Simulation summary

Au₂ZnGa₂(0001) surface [P3̄m1, No. 164], 15.8 Å film by r2SCAN => average nearest-neighbor distance 2.637 Å, geometric slab thickness excluding atomic radii 14.35 Å, separation of the closest pair of atoms 2.591 Å
YTi₂Ir₂, (100) film, about 8 Å thick (on the ordered crystal's own axes), with Rh for the outermost Ir by PBEsol => average nearest-neighbor distance 2.517 Å, out-of-plane distance between the outermost atoms 6.293 Å, substituent–host nearest-neighbor distance in the film 2.342 Å
MoNi2 [P6/mmm], (10-10) surface, 10.5 Å film by r2SCAN => average nearest-neighbor distance 2.385 Å, geometric slab thickness excluding atomic radii 9.355 Å, separation of the closest pair of atoms 2.314 Å
zinc monoxide(100) surface [Pnma, No. 62], 8.5 Å film by HSE06 => average nearest-neighbor distance 1.891 Å, geometric slab thickness excluding atomic radii 6.449 Å, separation of the closest pair of atoms 1.849 Å
ZnNbF₆(112̄0) surface [R3̄, No. 148], 10.5 Å film by r2SCAN => average nearest-neighbor distance 1.943 Å, geometric slab thickness excluding atomic radii 9.691 Å, separation of the closest pair of atoms 1.851 Å
Pd₅SnSe₂ [I4/mmm, No. 139], sheet, 2 layers by r²SCAN+D3(BJ) => average nearest-neighbor distance 2.574 Å, out-of-plane distance between the outermost atoms 16.04 Å, mean spacing of neighbouring layers 9.051 Å
SrInN, (100) film, about 10 Å thick (on the ordered crystal's own axes), with Tl for the outermost In by PBEsol => average nearest-neighbor distance 2.215 Å, out-of-plane distance between the outermost atoms 8.166 Å, substituent–host nearest-neighbor distance in the film 2.103 Å
FeNi₅(110) surface [P4/mmm, No. 123], 3.5 Å film by r2SCAN => average nearest-neighbor distance 2.356 Å, geometric slab thickness excluding atomic radii 2.110 Å, separation of the closest pair of atoms 2.308 Å
Ni₂CuIn(100) surface [I4̄m2, No. 119], 7.5 Å film by r2SCAN => average nearest-neighbor distance 2.512 Å, geometric slab thickness excluding atomic radii 6.038 Å, separation of the closest pair of atoms 2.478 Å
FrCrSe₂(112̄0) surface [R3m, No. 160], 3.9 Å film by r2SCAN => average nearest-neighbor distance 2.765 Å, geometric slab thickness excluding atomic radii 3.214 Å, separation of the closest pair of atoms 2.436 Å
Ti₂VSi₃(010) surface [Amm2, No. 38], 5.6 Å film by PBEsol => average nearest-neighbor distance 2.511 Å, geometric slab thickness excluding atomic radii 3.793 Å, separation of the closest pair of atoms 2.424 Å
IrCo(112̄0) surface [P6̄m2, No. 187], 4.0 Å film by r2SCAN => average nearest-neighbor distance 2.425 Å, geometric slab thickness excluding atomic radii 2.501 Å, separation of the closest pair of atoms 2.334 Å